| crystal | space group | case | theory | mean atomic volume [Å³/atom] |
|---|---|---|---|---|
| LiHg2BSe4 | I-4 | +3% biaxial strain in the (001) plane | PBE0 | 23.4 |